crystal  symmetry  method  remark  electron band mass [m0]
NaPbCl3  Pm, no. 6  PBEsol  -  0.70
AgHgPTe4  Pc, no. 7  PBEsol+D3(BJ)  -  0.07
K2SnSeTe  P21/m, no. 11  BLYP  -  0.36
CsLiZnTe2  I-4m2, no. 119  rSCAN  -  0.21
Y4N2O3  C2/m  PBEsol  -  0.92
ZnInAsSe  R3m, no. 160  HSE06  -  0.07
Zr2Sn3S4Se6  P3m1, no. 156  BEEF-vdW  -  0.54
CdSnSeTe  R3m, no. 160  PBEsol  -  0.44
MoWO4Cl4  Pm  LDA  doubtful  0.68
InAl2AsP2  P3m1  MS2  -  0.34
PbCd4S3Se2  C2/m  PBEsol  doubtful: the gap is so narrow that the bands may be inverted  0.24
Sr3OS2  P-3m1, no. 164  PBEsol  -  0.43
Sr3SSe2  P-3m1, no. 164  LDA  -  0.37
Ag2ZnPbS4  I-4, no. 82  HISS  -  0.18
RbLiHgTe2  Cmme  PBEsol  doubtful  0.31
Po3TeCl4  Cm  r2SCAN+D3(BJ)  -  0.26
KNO2  C2, no. 5  r2SCAN  doubtful  3.49
Cs2Li3At5  C2/m  r2SCAN+rVV10  -  0.26
InGa2P2As  I-4m2, no. 119  r2SCAN  -  0.09
Cs2BaMnBr6  P-3m1, no. 164  r2SCAN  -  1.54
InAl3P2Sb2  Cm, no. 8  r2SCAN+SOC  doubtful  0.33
Cd2Be3STe4  R3m, no. 160  optPBE-vdW  -  0.18
AgTlGeF6  P312, no. 149  LMBJ  -  0.78
K2Na2HgAs2  R-3m, no. 166  mBEEF  -  0.29
In2AlGaTeSe3  Cm, no. 8  MS0  -  0.27
SrHe2TiF6  Fm-3m, no. 225  PBEsol  doubtful  4.65
Li2BiSbTe4  P2/m  r2SCAN  -  0.19
LuSc3N2O3  Cm, no. 8  r2SCAN  -  1.12
Li4Ag3AuS4  C2/m, no. 12  PBEsol  doubtful  0.42
Sr2CAs2ClBr  Cm, no. 8  rSCAN  -  2.42
In6TeS5  Cm, no. 8  HSE06+D3(BJ)  -  0.16
AuGaTe2  I-42d, no. 122  HISS  -  0.05